Calculated properties

## AlTiN2 (I41/amd, tetragonal), C bound to the Al vacancy, C coordinated by 1 N, host N off-site, including the vacancy formation energy, C supplied by CH4 with H2 given off, μ_Al of elemental Al
r²SCAN+rVV10 on rescaled r²SCAN geometries results
remark: not checked against measurements; a site further from the vacancy may bind it more
energy of solution ΔE_sol (ZPE not included): 7.10 eV
ΔE_sol (with r2SCAN ZPE correction): 6.57 eV

## niobium trialuminide (NbAl3) (I4/mmm, tetragonal), S interstitial defect (S_i), lowest-energy site, S coordinated by 3 Al and 2 Nb, relative to gas-phase S2
RPBE on rescaled r²SCAN geometries results
remark: not checked against measurements
energy of solution ΔE_sol (ZPE not included): 3.17 eV
ΔE_sol (with r2SCAN ZPE correction): 3.23 eV

## lanthanum interstitial in amorphous Y2Si2O7, q = +2, midgap Fermi level, mean over the most stable site in each supercell
PBEsol on r²SCAN geometries results
remark: not checked against measurements; a learned potential made the glass; charge or spin leaves the guest in some cells
heat of solution relative to bulk La: -2.47 eV
dissolution energy with respect to a free La atom: -7.22 eV

## AlTi2N (P63/mmc, hexagonal), Al-site Hf (Hf_Al)
optB86b-vdW on r²SCAN geometries results
remark: not checked against measurements
defect formation energy of dissolved Hf, chemical potentials fixed by bulk Hf and bulk Al: 1.22 eV

## ZrN (Fm-3m), Sb on Zr's site, rich limits set by the pure elements or spontaneous vacancies, ignoring other compounds
RPBE on r²SCAN geometries results
remark: not checked against measurements
defect formation energy of dissolved Sb, Zr-rich chemical potentials, bulk Sb reference: 6.22 eV
defect formation energy of dissolved Sb, N-rich chemical potentials, bulk Sb reference: 4.25 eV

## niobium interstitial in amorphous Si3N4, q = +4, midgap Fermi level, mean over the most stable site in each supercell
DD-PBE0 on r²SCAN geometries results
remark: not checked against measurements; a learned potential made the glass; the guest binds to a flaw of the glass in some cells
dissolution energy with respect to a free Nb atom: -1.99 eV

## one extra Rh atom in phosphosilicate glass whose P:Si atomic ratio is 1:8, q = +1, midgap Fermi level, mean over the most stable site in each supercell
DD-PBE0 on r²SCAN geometries results
remark: not checked against measurements; the glass is a bond-switching model
dissolution energy with respect to a free Rh atom: -2.49 eV

## Ta5N6 (P63/mcm, hexagonal), N-site Ru (Ru_N)
PBEsol on r²SCAN geometries results
remark: not checked against measurements
Ru impurity formation energy, referenced to bulk Ru and N2: 4.58 eV

## zinc interstitial in amorphous SnO2, q = +2, midgap Fermi level, mean over the most stable site in each supercell
HSE06 on r²SCAN geometries results
remark: not checked against measurements; a learned potential made the glass
dissolution energy with respect to a free Zn atom: -5.56 eV

## rhodium aluminide (RhAl) (Pm-3m, cubic), Rh-site vanadium, chemical potentials bounded by the elemental phases or spontaneous vacancy formation, competing compounds not considered
PBEsol on r²SCAN geometries results
remark: not checked against measurements
defect formation energy of dissolved V, Rh-rich chemical potentials, bulk V reference: 2.23 eV
defect formation energy of dissolved V, Al-rich chemical potentials, bulk V reference: 0.29 eV

## rhodium interstitial in amorphous Ga2O3, q = -1, midgap Fermi level, mean over the most stable site in each supercell
r²SCAN+rVV10 on r²SCAN geometries results
remark: not checked against measurements; a learned potential made the glass; charge or spin leaves the guest in some cells
heat of solution relative to bulk Rh: 3.18 eV
dissolution energy with respect to a free Rh atom: -2.61 eV

## diniobium nitride (Nb2N) (P-31m, trigonal), N-site Pt (Pt_N), energetically preferred site among the inequivalent ones
RPBE on r²SCAN geometries results
remark: not checked against measurements
Pt impurity formation energy, referenced to bulk Pt and N2: 6.05 eV